Calculated properties

Compound & Symmetry & Case & Theory & Remark & Result & lab value \\
\hline
YFe3 & P63/mmc & - & r²SCAN+SOC & - & MAE/V -0.44 MJ/m³; magneto-crystalline anisotropy energy E$_{MCA}$ -0.058 meV per magnetic atom & - \\
Ba2ZnAsN & P21/m & - & HSE06+SOC & - & undoped Seebeck coefficient at 600 K in the density-of-states scattering model 843 μV K⁻¹ & - \\
Ca3SiO & Imma & N on O's site, in the growth that favours it most & r²SCAN with HSE06 band edges & Its formation energy is below zero at every Fermi level, so either the crystal takes up this defect in bulk, or a competing phase that would limit it isn't listed & charge-state 0 formation energy (E$_F$ at the VB maximum) -0.14 eV; charge-state -1 formation energy (E$_F$ at the VB maximum) -0.14 eV & - \\
rhombohedral Sb$_2$TeSe$_2$ & R3m & F$_\text{Se}$ center, site 3a at 0 0 0.83 & r²SCAN+rVV10 with HSE06 band edges & - & (-/+) defect level above the top of the valence band 0.52 eV; (-/+) defect level below the bottom of the conduction band 0.12 eV & - \\
orthorhombic LaPdPtZn$_2$ & Imm2 & - & r²SCAN & - & principal component of the electric field gradient at the platinum site -28.4 ×10²¹ V/m²; electric field gradient asymmetry η at the platinum nucleus 0.18 & - \\
Rb2MgCrF6 & I4/mmm & - & r²SCAN+U & - & Mg–F nearest-neighbor distance 1.96 Å; Cr–F nearest-neighbor distance 2.00 Å; Rb–F nearest-neighbor distance 2.86 Å & - \\
hexagonal CaLa$_2$Rh & P6$_3$/mmc & - & r²SCAN & - & E above hull 33 meV atom⁻¹; electronic DOS g(E$_F$) 0.86 per eV per atom; γ$_{bare}$ 8.08 mJ/(mol K²) & - \\
monolayer Bi2Te3 on Tl(0001) & - & - & r²SCAN+rVV10 with HSE06 band edges & this method failed a lab check: a barrier's change between two contacts, against spectra & n-type SBH -1.001 eV; p-type SBH 1.439 eV & - \\
Sc2MgFe & P4/mmm & - & r²SCAN+SOC & - & MAE/V 0.032 MJ/m³; magneto-crystalline anisotropy energy E$_{MCA}$ 0.016 meV per magnetic atom & - \\
Cu3GeO4 & Pmn21 & - & HSE & - & calculated E$_g$^dir 0.67 eV & - \\
triclinic Y$_4$Hf$_3$O$_{12}$ & P$\bar{1}$ & F$_\text{O}$ center, site 2i at 0.48 0.12 0.41, in the growth that favours it most & r²SCAN with HSE06 band edges & further charges may be stable & defect formation enthalpy with the Fermi energy at midgap -0.82 eV & - \\
tetragonal Fe$_5$Ga$_2$Si & I4/mmm & - & r²SCAN+SOC & - & MAE/V -1.13 MJ/m³; magneto-crystalline anisotropy energy E$_{MCA}$ -0.14 meV per magnetic atom & - \\
orthorhombic Y$_2$RhIrGa$_2$ & Pmc2$_1$ & 193Ir Mössbauer parameters & r²SCAN & - & quadrupole splitting ΔE$_Q$ of Ir 1.70 mm/s; principal component of the electric field gradient at the iridium site 10.9 ×10²¹ V/m²; electric field gradient asymmetry η at the iridium nucleus 0.23 & - \\
trigonal BiGeTeO$_6$ & P$\bar{3}$1c & - & r²SCAN & - & calculated bandgap energy 0.29 eV & - \\
α-ZnMoO$_4$ & - & at 300 K & r²SCAN & - & lattice component of thermal conductivity (κ$_l$) 1.5 W/m-K; isotope-pure lattice thermal conductivity (LTC) 1.5 W/m-K; lattice thermal conductivity κ$_L$ for 100 nm grains 1.3 W/m-K; lattice contribution to the thermal diffusivity 0.67 mm²/s; heat-capacity-weighted anharmonic linewidth-to-frequency ratio in percent 4.2 & - \\
PtSn$_4$/CdS(0001) metal-semiconductor junction & - & - & r²SCAN with HSE06 band edges & this method failed its lab check & n-type SBH -0.09 eV & - \\
CrNi6In & P4/mmm & - & r²SCAN+SOC & - & MAE/V -0.30 MJ/m³; magneto-crystalline anisotropy energy E$_{MCA}$ -0.18 meV per magnetic atom & - \\
Bi$_2$Sn$_2$O$_7$(110)/ZnTe(110) heterojunction & - & - & r²SCAN+rVV10 with HSE06 band edges & - & ΔE$_c$ (Bi$_2$Sn$_2$O$_7$ relative to ZnTe) -0.56 eV & - \\
tetragonal Ta$_8$Nb & I4/mmm & - & r²SCAN & - & energy width ΔE of the hyperbolic window 0.00 eV & - \\
monoclinic FeAuTe$_4$ & C2/m & 197Au Mössbauer parameters & r²SCAN+rVV10 & - & quadrupole splitting ΔE$_Q$ of Au -1.65 mm/s; principal component of the electric field gradient at the gold site -15.5 ×10²¹ V/m²; electric field gradient asymmetry η at the gold nucleus 0.10 & - \\
orthorhombic PbCuAsS$_3$ & Pmn2$_1$ & on the r2SCAN structure & G₀W₀@r²SCAN & - & calculated bandgap energy 1.78 eV & band gap 1.31 eV (orthorhombic) \\
1:2 ordered perovskite Ba$_3$MgTa$_2$O$_9$ & - & La$_\text{Ba}$ center, site 1a at 0 0 0, in the growth that favours it most & r²SCAN with HSE06 band edges & further charges may be stable & charge-state +1 formation energy (E$_F$ at the VB maximum) -3.75 eV & - \\
tetragonal PdO & - & hole-type charge carriers & HSE06+SOC & - & Seebeck coefficient at room temperature and a carrier concentration of 1e+18 cm⁻³ 474 μV K⁻¹; Seebeck coefficient at room temperature and a carrier concentration of 1e+19 cm⁻³ 281 μV K⁻¹; Seebeck coefficient at room temperature and a carrier concentration of 1e+20 cm⁻³ 130 μV K⁻¹; Seebeck coefficient at room temperature and a carrier concentration of 1e+21 cm⁻³ 64 μV K⁻¹ & - \\
rhombohedral CaBi$_2$Te$_4$ & R$\bar{3}$m & hole-type charge carriers & r²SCAN+SOC & The undoped crystal's own electrons and holes change the coefficient by 10 μV/K or more up to 10¹⁸ per cm³ at 300 K, up to 10¹⁹ at 600 K and up to 10²⁰ at 900 K, and the second set's often at heavier doping and lower temperature too. Those values, of which some even have their sign reversed, hang on the gap, and on giving electrons and holes the same relaxation time. r2SCAN usually makes a gap too narrow. HSE06 gives these bands a gap of 0.16 eV & Seebeck coefficient at 600 K and a carrier concentration of 1e+21 cm⁻³ 52 μV K⁻¹ & - \\